La2RuPdC (space group P4/mmm) by DFT-HSE06 → computed band gap 0.0 eV
tetragonal K5O2Cl (space group No. 140) by DFT-r2SCAN → computed band gap 1.5 eV
monoclinic Ca2P2O7 (space group No. 12) by DFT-HSE06 → computed band gap 7.2 eV; vs measured: Ca2P2O7 (phase not stated): optical gap 8.3 eV
tetragonal TcKRb2O4 (space group No. 82) by DFT-HSE06 → computed band gap 2.2 eV
tetragonal ScY4La15 (space group No. 123) by DFT-r2SCAN → computed band gap 0.0 eV
Ca8Cu2Au (space group Cm) by DFT-r2SCAN → computed band gap 0.0 eV
Y5Ga2Te (space group I4/mcm) by DFT-r2SCAN → computed band gap 0.0 eV
triclinic C20H11N3 (space group No. 2) by DFT-HSE06 → computed band gap 2.0 eV
orthorhombic PtCeGe (space group No. 59) by DFT-HSE06 → computed band gap 0.0 eV
rhombohedral RhLaCa3O6 (space group No. 167) by DFT-HSE06 → computed band gap 3.8 eV
monoclinic GeV2S4 (space group No. 12) by DFT-HSE06 → computed band gap 0.0 eV
monoclinic SnCu3Cs2F12 (space group No. 14) by DFT-HSE06 → computed band gap 4.9 eV